1. Ga8Ni4Ca (space group No. 12), point defect Cd_Ga (site 3 of 4), 1 in 16: HSE substitution energy E_sub 0.8 eV
2. wurtzite-derived WZn3N4, point defect Cd_Zn (site 2 of 2), 1 in 12: HSE substitution energy E_sub 1.1 eV